We ran rVV10 on C5H8O3S2 in P21/c (at 2 GPa) and found that its average electron effective mass is 1.94 m₀.
When Ti4Se7Te in P3m1 is calculated with HSE06+D3(BJ), the average DOS within approximately ±0.4 eV of the Fermi level is 0.216 states/eV per atom.